Ag1 Pt6 Zr1 (P4/mmm)
functional: DFT-HSE06
formation energy: -0.65 eV per atom

Bi1 Lu1 O3 (R3c), (11-20) surface plane, d_slab = 11.8 Å
functional: HISS
electron affinity: 2.70 eV